First-principles data

Crystal & Space group & System & Method & Result \\
\hline
Ag & - & (10-10) film, about 10 Å thick, with Cu for the outermost Ag & PW91 & work function Φ 4.50 eV \\
double perovskite strontium aluminum tantalate & Fm3̄m, No. 225 & neutral missing Sr atom, 40-atom cell, from the pure elements & SevenNet-l3i5 (machine-learned potential) & E_form 8.02 eV \\